Simulation summary

Formula  Symmetry  Functional  Formation enthalpy [eV atom⁻¹]
ordered CsI$_{0.25}$Br$_{0.75}$  Cmmm  r2SCAN+rVV10  -1.95
Ac$_6$OsO$_{12}$  R$\bar{3}$  r2SCAN  -3.13
NaLi2TiF8  P2/m  r2SCAN  -3.11
CaSn$_3$Br$_8$  R$\bar{3}$m  r2SCAN+rVV10  -1.16